Crystal & Space group & System & Method & Remark & Result & experimental value \\
\hline
Cu2BeSiTe4 & I-4 & - & r2SCAN meta-GGA & - & density 5.59 g/cm³; energy above competing phases 8 meV/atom; cohesive energy 3.37 eV/atom & - \\
HgSn3SbAs & P21/m, No. 11 & - & RPBE & relaxed again to a volume 10% larger than its try's & adsorption energy of CO by RPBE 0.00 eV & - \\
Fe11Ru5 & P4/mmm, No. 123 & - & r2SCAN meta-GGA & - & bulk modulus 209 GPa & - \\
CaY & R-3m & - & r2SCAN+rVV10 & - & formation energy 0.05 eV per atom & - \\
Pr4Mg3Rh2 & P2/m, No. 10 & - & r2SCAN meta-GGA & −0.81 eV and −0.83 eV on other faces & adsorption energy of H less that of CH3 by r2SCAN -1.05 eV & - \\
Pd5Ag2Bi & I4/mmm & - & r2SCAN meta-GGA & - & bulk modulus 141 GPa & - \\
rhombohedral Sb & R-3m & - & r2SCAN+rVV10 & - & bulk modulus 40 GPa & bulk modulus = 36.9 GPa (piston displacement) \\
LuRh3B & Pm-3m & (310) surface & r2SCAN meta-GGA & - & work function 4.28 eV & - \\
SrMg2As2 & P-3m1 & (0001) surface & r2SCAN+rVV10 & - & surface energy 0.82 J/m² & - \\
LaNiZn & P-62m & (11-21) surface & the study of adsorption in HSE06+D4 (starting from r2SCAN's structures) & - & adsorption energy of COOH by HSE06+D4 -2.61 eV; adsorption energy of COOH less that of HCOO by HSE06+D4 0.74 eV; adsorption energy of HCOO by HSE06+D4 -3.35 eV & - \\
EuCu2Al3 & P6/mmm, No. 191 & - & r2SCAN meta-GGA & - & formation energy -0.41 eV per atom & - \\
Ni13Al4Sb2Si2O28 & C2/m, No. 12 & - & r2SCAN+U & - & calculated least direct gap 2.84 eV; calculated band gap with spin-orbit coupling 2.67 eV & - \\